Calculated properties

clean Rh(111) surface, surface Rh atom (bonded to 9 Rh, and to S of the adsorbate; level with the adsorbate-free surface's top heavy atom) beside reacted SF6 (split into F3S (on Rh) and 3 × F (on Rh)), surface coverage 1.01 nm⁻² by r2SCAN on r2SCAN+rVV10 geometries (remark: other products may be lower) -> Rh Bader charge (ground state) -0.02 e, Q<sub>Bader</sub> of Rh (final state, incl. core-hole charge) -0.14 e